First-principles data

## In$_{3}$CuAu$_{12}$ [#123], neutral Au vacancy (site 2 of 5), 32-atom supercell, referenced to the pure elements
PET-OMat-S (machine-learned potential) results
E$_{f}$: 0.09 eV

## Sn$_{3}$GeSSe$_{7}$ [#156], neutral S-on-Sn antisite (site 3 of 3), 48-atom supercell, referenced to the pure elements
SCAN+rVV10 results
remark: doubtful: it includes the strain energy of another functional's geometry
E$_{f}$: 2.30 eV

## Al$_{3}$AgSc$_{3}$Ge$_{2}$ [#157], neutral Al-on-Sc antisite, 27-atom supercell, referenced to the pure elements
AM05 results
remark: doubtful: it includes the strain energy of another functional's geometry
E$_{f}$: 2.15 eV

## Rh5AuIn4 [P4/mmm], neutral Rh-on-Au antisite, 40-atom cell, from the pure elements
r2SCAN results
E$_{f}$: 0.86 eV

## Tl$_{3}$SCl [#12], neutral Tl self-interstitial, 30-atom supercell, referenced to the pure elements
SevenNet-l3i5 (machine-learned potential) results
remark: doubtful: it includes the strain energy of another functional's geometry
E$_{f}$: 0.98 eV

## Ca5MgGa2 [Fmmm], neutral Mg vacancy, 32-atom cell, from the pure elements
PBEsol results
E$_{f}$: 0.47 eV

## Zn$_{3}$Hg$_{4}$MgS$_{8}$ [#156], neutral Hg vacancy (site 4 of 4), 48-atom supercell, referenced to the pure elements
PBEsol results
E$_{f}$: 2.42 eV

## Zr$_{12}$HfMg$_{3}$ [#123], neutral Zr vacancy (site 4 of 5), 32-atom supercell, referenced to the pure elements
r²SCAN-L results
remark: doubtful: it includes the strain energy of another functional's geometry
E$_{f}$: 2.41 eV

## LiMgPtSb [F-43m], neutral Pt-on-Sb antisite, 32-atom cell, from the pure elements
r2SCAN results
E$_{f}$: -0.29 eV

## Sn$_{2}$Mo [#140], neutral Mo-on-Sn antisite, 24-atom simulation cell, Mo-rich chemical potentials
MS-B86bl results
remark: doubtful: it includes the strain energy of another functional's geometry
E$_{f}$: 2.21 eV

## CdPbOCl$_{2}$ [#14], neutral Cd-on-Pb antisite, 40-atom supercell, referenced to the pure elements
LDA results
remark: doubtful: it includes the strain energy of another functional's geometry
E$_{f}$: 1.28 eV

## RbBrCl$_{2}$ [#194], neutral Rb vacancy, 32-atom supercell, referenced to the pure elements
PBEsol results
E$_{f}$: 4.77 eV